Calculated properties

LiLa2MoO6 [P21/c], neutral point defect V_Li, 40-atom supercell, referenced to the pure elements by DFT (PBEsol) → defect formation energy 2.42 eV
Na2H4AlO4Cl [P4/nmm], neutral Na-on-Al antisite, 48-atom cell, from the pure elements by DFT (PBEsol) → defect formation energy 9.14 eV